Calculated properties

- SrNiZn2 (R-3m): r²SCAN theoretical band gap 0.00 eV